HSEsol run on KGaSnSeS3 [P1] finished: electron band mass = 0.40 mₑ
r2SCAN+rVV10 run on ZrPb2S5Se [P3m1] (remark: doubtful: the gap is so narrow that the bands may be inverted) finished: electron band mass = 0.49 mₑ